Simulation summary

DFT-LDA gives palladium incorporated on the germanium sublattice in L12 Ni<sub>3</sub>Ge (1 out of 8) an electronic DOS in a window of about ±0.4 eV centered on the Fermi energy of 1.034 states/eV per atom, a total spin magnetic moment of the cell of 0.010 μ_B and a largest atomic spin magnetic moment of 0.000 μ_B.

PBEsol+SOC predicts that lutetium incorporated on the titanium sublattice (11-fold site) in Ti<sub>2</sub>Sn (P6<sub>3</sub>/mmc) (25% Lu substitution) has an electronic DOS in a window of about ±0.4 eV centered on the Fermi energy of 1.031 states/eV per atom.

hybrid DFT (HSE06) gives bismuth incorporated on the tantalum sublattice in TaV<sub>2</sub> Laves phase (Fd-3m) (12.5% Bi substitution) an electronic DOS in a window of about ±0.4 eV centered on the Fermi energy of 0.703 states/eV per atom.

DFT-LDA gives Zr3Ge2 (P4/mbm) an electronic DOS in a window of about ±0.4 eV centered on the Fermi energy of 0.728 states/eV per atom.

DFT (PBEsol) predicts that a neutral oxygen vacancy defect (next to 2 Ni) in BiInNi<sub>2</sub>O<sub>6</sub> (R3) (periodic cell with 40 atoms) (remark: doubtful: the cell isn't fully relaxed) has an electronic DOS in a window of about ±0.4 eV centered on the Fermi energy of 0.403 states/eV per atom, a spin polarisation of the electronic states near the Fermi level of -3.04 %, a total spin magnetic moment of the cell of 5.481 μ_B and a largest atomic spin magnetic moment of 0.967 μ_B.

r²SCAN+D3(BJ)-ATM gives Nb<sub>3</sub>S<sub>4</sub> (P6<sub>3</sub>/m) an electronic DOS in a window of about ±0.4 eV centered on the Fermi energy of 0.404 states/eV per atom.

DFT (PBEsol) predicts that a neutral lanthanum vacancy defect in La<sub>2</sub>Ni<sub>3</sub>P<sub>4</sub> (P-4m2) (periodic cell with 36 atoms) has an electronic DOS in a window of about ±0.4 eV centered on the Fermi energy of 0.481 states/eV per atom.

DFT-LDA predicts that a neutral nitrogen vacancy defect (next to 4 In) in In<sub>2</sub>AlN<sub>2</sub>As (P3m1) (periodic cell with 24 atoms) has an electronic DOS in a window of about ±0.4 eV centered on the Fermi energy of 0.167 states/eV per atom.

vdW-DF2 predicts that a neutral zirconium interstitial in Zr<sub>2</sub>Cu<sub>2</sub>GeSiP<sub>2</sub> (P-4m2) (periodic cell with 32 atoms) has an electronic DOS in a window of about ±0.4 eV centered on the Fermi energy of 0.287 states/eV per atom.

DFT (r2SCAN) gives a neutral zinc vacancy defect in SrMg<sub>2</sub>Zn<sub>2</sub> (I4/mmm) (periodic cell with 25 atoms) an electronic DOS in a window of about ±0.4 eV centered on the Fermi energy of 0.574 states/eV per atom.

DFT (r2SCAN) gives neutral silver on the copper site in LaAgCuGe<sub>2</sub> (I-4m2) (periodic cell with 25 atoms) an electronic DOS in a window of about ±0.4 eV centered on the Fermi energy of 0.261 states/eV per atom.

hybrid DFT (HSE06) predicts that carbon incorporated on the nitrogen sublattice (site 4 of 4) in TiMo<sub>7</sub>N<sub>8</sub> (P-6m2) (12.5% C substitution) has an electronic DOS in a window of about ±0.4 eV centered on the Fermi energy of 0.355 states/eV per atom.

r²SCAN+rVV10+SOC predicts that phosphorus incorporated on the selenium sublattice in Zr<sub>5</sub>Sb<sub>3</sub>Se (P6<sub>3</sub>/mcm) (1 out of 4) has an electronic DOS in a window of about ±0.4 eV centered on the Fermi energy of 0.556 states/eV per atom.

DFT (PBEsol) gives tantalum incorporated on the hafnium sublattice in Hf<sub>2</sub>V<sub>3</sub>Fe (R-3m) (1 out of 8) an electronic DOS in a window of about ±0.4 eV centered on the Fermi energy of 0.946 states/eV per atom.

hybrid DFT (HSE06) gives YScCu (P4/nmm) an electronic DOS in a window of about ±0.4 eV centered on the Fermi energy of 0.882 states/eV per atom.

optB88-vdW predicts that a neutral Si interstitial in Sr2Zn3Ga4Si (P-4m2) (30-atom cell) has an electronic DOS in a window of about ±0.4 eV centered on the Fermi energy of 0.296 states/eV per atom.

HISS gives Ta substituting for Zr in Zr2N2Te (P-3m1) (1 in 12) an electronic DOS in a window of about ±0.4 eV centered on the Fermi energy of 0.089 states/eV per atom.

TM predicts that tungsten incorporated on the molybdenum sublattice in D019 MoCo<sub>3</sub> (P6<sub>3</sub>/mmc) (25% W substitution) has an electronic DOS in a window of about ±0.4 eV centered on the Fermi energy of 0.800 states/eV per atom, a spin polarisation of the electronic states near the Fermi level of 1.15 %, a total spin magnetic moment of the cell of 4.027 μ_B and a largest atomic spin magnetic moment of 0.422 μ_B.

DFT-LDA predicts that Hf<sub>2</sub>Ru<sub>6</sub>C (Fm-3m) has an electronic DOS in a window of about ±0.4 eV centered on the Fermi energy of 1.041 states/eV per atom.

hybrid DFT (HSE06) gives neutral calcium on the gallium site in BaCaPt<sub>2</sub>Ga<sub>2</sub> (P-3m1) (periodic cell with 24 atoms) an electronic DOS in a window of about ±0.4 eV centered on the Fermi energy of 0.491 states/eV per atom.

mBEEF predicts that MoNi7 (P-6m2) has an electronic DOS in a window of about ±0.4 eV centered on the Fermi energy of 1.379 states/eV per atom.

r²SCAN+rVV10 gives Ta substituting for Hf in HfTe2 (P-3m1) (under -2.4% of biaxial strain in the (0001) plane, 25% Ta) an electronic DOS in a window of about ±0.4 eV centered on the Fermi energy of 0.343 states/eV per atom.

hybrid DFT (HSE06) predicts that Al substituting for Zn in Mg3Zn2 (C2/m) (1 in 12) has an electronic DOS in a window of about ±0.4 eV centered on the Fermi energy of 0.275 states/eV per atom.

TM gives a neutral titanium vacancy defect (8-fold site) in Ti<sub>5</sub>Co<sub>3</sub> (P6<sub>3</sub>/mcm) (periodic cell with 32 atoms) an electronic DOS in a window of about ±0.4 eV centered on the Fermi energy of 1.110 states/eV per atom.